| formula | space group | system | functional | result |
|---|---|---|---|---|
| Ni2SrGe | R-3m, no. 166 | - | PET-OMat-S (machine-learned potential) | volume 19.4 Å³ per atom |
| Pd6CoZn | P-3m1, no. 164 | SL with (m, n) = (2, 2) | DFT-PBEsol | formation energy -0.11 eV per atom |
| Ti2Ge | I4/mcm, no. 140 | - | DFT-r2SCAN | density 5.760 g/cm³; mean distance to the nearest neighbour 2.617 Å; lattice constant a 6.190 Å; lattice constant c 5.066 Å; mean distance from Ti to its 15 nearest neighbours 3.026 Å |
| Ag4FeHf | F-43m, no. 216 | - | DFT-HSE06 | formation energy 0.37 eV per atom |
| BiLiSrTe3 | P21/m, no. 11 | - | DFT-HSE06 | lattice constant a 9.298 Å; lattice constant b 4.477 Å; lattice constant c 9.745 Å; density 5.779 g/cm³; mean distance to the nearest neighbour 2.978 Å; β of the conventional cell 103.5 ° |
| ZnSiO3 | R3c, no. 161 | - | DFT-PBEsol | mean electron effective mass 0.32 electron masses |
| BiPdCs2Sb | C2/m, no. 12 | SL with (m, n) = (2, 2) | AM05 | calculated band gap 0.67 eV |
| Co4NbTi | F-43m, no. 216 | SL with (m, n) = (1, 1) | vdW-DF-cx | density of states within about 0.4 eV of the Fermi level 1.562 states/eV per atom; spin polarisation near the Fermi level -7.64 %; largest spin moment on one atom 0.294 μB |
| Pt2Ni2Ti | P2/m, no. 10 | SL with (m, n) = (1, 1) | PBEsol+DMFT | largest lasting moment of a d shell in the paramagnet 0.373 μB; largest instantaneous moment of a d shell 1.632 μB; mass enhancement of the quasiparticles 1.654 |
| Ga4N2PAs | Amm2, no. 38 | - | PBEsol+D3 | calculated band gap 0.00 eV |
| VNbAl2O8 | F-43m, no. 216 | SL with (m, n) = (1, 1) | BLYP | hole mass (harmonic mean over directions) 1.582 m_e |
| wurtzite GeC | - | - | DFT-HSE06 | calculated band gap 3.28 eV |